Simulation summary

the (10-10) MgFe2 surface (P63/mmc) (12.4 Å thick) was studied in PBEsol, where its calculated band-gap energy equals 0.0 eV.
The (100) surface of BaMnFeP2 (I-4m2) (3.8 Å film) was studied in r2SCAN, where its calculated band-gap energy equals 0.0 eV.
Within LDA, SrTaF7 (P21/m) is found to have a calculated band-gap energy of 5.6 eV.
Within BEEF-vdW, the (110) surface of Heusler ZrNi2Ga (Fm-3m) (10.7 Å film) is found to have a calculated band-gap energy of 0.0 eV. In experiments on bulk ZrNi2Ga (L2_1 Heusler, Fm-3m), the band gap is 0 eV (a metal, no gap).
The (010) surface of Cu2HfS3 (P21/m) (7.3 Å film) was studied in PBEsol, where its calculated band-gap energy equals 1.2 eV.
The (100) surface of KCd2F5 (Immm) (8.7 Å film) was studied in r2SCAN+D3(BJ)-ATM, where its calculated band-gap energy equals 3.9 eV.
InGaB4As6 (Cm) was studied in r2SCAN0, where its calculated band-gap energy equals 1.7 eV.
Within HSE12, the (001) surface of LiInSi2O6 (C2/c) (10.1 Å film) is found to have a calculated band-gap energy of 3.9 eV.
the (010) Mg5VO6 surface (C2/m) (4.5 Å thick) was studied in LDA+U, where its calculated band-gap energy equals 0.0 eV.
Within vdW-DF-cx, TaTiNbMo5 (Fmm2) is found to have a calculated band-gap energy of 0.0 eV.
Rb2PdF6 (Fm-3m) was studied in HSE06, where its calculated band-gap energy equals 4.8 eV.
Within HSE06, Zr3Fe2Rh (P4/mmm) is found to have a calculated band-gap energy of 0.0 eV.
Within rVV10, LuHCl (R-3m) is found to have a calculated band-gap energy of 0.0 eV.
the (110) ZrPt5Zn4 surface (P4/mmm) (8.2 Å thick) was studied in HSE06, where its calculated band-gap energy equals 0.0 eV.
Within HSE06, the (001) YP5 surface (P21/m) (5.2 Å thick) is found to have a calculated band-gap energy of 0.0 eV.
A (001)-oriented film of Sc5Bi4Se (~15 Å thick, indexed on the ordered crystal's axes, outermost Bi replaced by Sb) was studied in HSE06, where its calculated band-gap energy equals 0.0 eV.